Computed values

r2SCAN+rVV10 with HSE06 band edges run on vertical SnS/In2Se3-oct heterostructure of monolayers (remark: unreliable, as it has next to no gap) finished: band offset CBM(SnS) − CBM(In2Se3-oct) = 1.694 eV
r2SCAN+rVV10 with HSE06 band edges run on In2Se3-oct on GeSe (remark: unreliable, as it has next to no gap) finished: band offset CBM(In2Se3-oct) − CBM(GeSe) = -1.562 eV
r2SCAN+rVV10 with HSE06 band edges run on vertical In2Se3-tet/HfS2 heterostructure of monolayers finished: band offset CBM(In2Se3-tet) − CBM(HfS2) = 0.819 eV
r2SCAN+rVV10 with HSE06 band edges run on vertical ZrSSe/WSe2 heterostructure of monolayers finished: band offset CBM(ZrSSe) − CBM(WSe2) = -1.368 eV
r2SCAN+rVV10 with HSE06 band edges run on vertical MoSe2/GeH heterostructure of monolayers finished: band offset CBM(MoSe2) − CBM(GeH) = -0.659 eV
r2SCAN+rVV10 with HSE06 band edges run on vertical W0.5Mo0.5S2/HfSSe heterostructure of monolayers finished: band offset CBM(Mo0.5W0.5S2) − CBM(HfSSe) = 0.767 eV
r2SCAN+rVV10 with HSE06 band edges run on Mo0.25W0.75Se2 on WTeS finished: band offset CBM(Mo0.25W0.75Se2) − CBM(WTeS) = 0.764 eV
r2SCAN+rVV10 with HSE06 band edges run on Sb2Te3 on ZrSe3 finished: band offset CBM(Sb2Te3) − CBM(ZrSe3) = 0.052 eV
r2SCAN+rVV10 with HSE06 band edges run on vertical MoTeS/W0.75Mo0.25Se2 heterostructure of monolayers finished: band offset CBM(MoTeS) − CBM(Mo0.25W0.75Se2) = -1.106 eV
r2SCAN+rVV10 with HSE06 band edges run on WTe2 on TiNBr (remark: unreliable, as it has next to no gap) finished: band offset CBM(WTe2) − CBM(TiNBr) = 0.574 eV
r2SCAN+rVV10 with HSE06 band edges run on Mo0.5W0.5Te2 on PtTeSe finished: band offset CBM(Mo0.5W0.5Te2) − CBM(PtTeSe) = 0.634 eV
r2SCAN+rVV10 with HSE06 band edges run on ZrSe2 on HfSe2 finished: band offset CBM(ZrSe2) − CBM(HfSe2) = -0.154 eV
r2SCAN+rVV10 with HSE06 band edges run on WTeS on PdS2 finished: band offset CBM(WTeS) − CBM(PdS2) = -0.381 eV
r2SCAN+rVV10 with HSE06 band edges run on vertical PtSeTe/WS2 heterostructure of monolayers finished: band offset CBM(PtSeTe) − CBM(WS2) = 0.042 eV
r2SCAN+rVV10 with HSE06 band edges run on vertical arsenene/PtO2 heterostructure of monolayers finished: band offset CBM(arsenene) − CBM(PtO2) = 0.964 eV
r2SCAN+rVV10 with HSE06 band edges run on vertical MoSeTe/In2Se3-oct heterostructure of monolayers (remark: unreliable, as it has next to no gap) finished: band offset CBM(MoSeTe) − CBM(In2Se3-oct) = 1.473 eV
r2SCAN+rVV10 with HSE06 band edges run on vertical MoSe2/W0.25Mo0.75Te2 heterostructure of monolayers finished: band offset CBM(MoSe2) − CBM(Mo0.75W0.25Te2) = -0.087 eV
r2SCAN+rVV10 with HSE06 band edges run on vertical ZrNBr/MoSe2 heterostructure of monolayers finished: band offset CBM(ZrNBr) − CBM(MoSe2) = -0.611 eV
r2SCAN+rVV10 with HSE06 band edges run on vertical ZrNCl/W0.75Mo0.25Te2 heterostructure of monolayers (remark: unreliable, as it has next to no gap) finished: band offset CBM(ZrNCl) − CBM(Mo0.25W0.75Te2) = -0.984 eV
r2SCAN+rVV10 with HSE06 band edges run on vertical PdSe2/MoTeS heterostructure of monolayers finished: band offset CBM(PdSe2) − CBM(MoTeS) = 0.963 eV
r2SCAN+rVV10 with HSE06 band edges run on vertical MoSeTe/SnS2 heterostructure of monolayers (remark: unreliable, as it has next to no gap) finished: band offset CBM(MoSeTe) − CBM(SnS2) = 1.392 eV
r2SCAN+rVV10 with HSE06 band edges run on vertical HfNCl/ZrNI heterostructure of monolayers finished: band offset CBM(HfNCl) − CBM(ZrNI) = 0.087 eV
r2SCAN+rVV10 with HSE06 band edges run on vertical W0.5Mo0.5Se2/MoSSe heterostructure of monolayers finished: band offset CBM(Mo0.5W0.5Se2) − CBM(MoSSe) = -0.019 eV
r2SCAN+rVV10 with HSE06 band edges run on MoTeSe on Mo0.25W0.75Se2 finished: band offset CBM(MoTeSe) − CBM(Mo0.25W0.75Se2) = -0.537 eV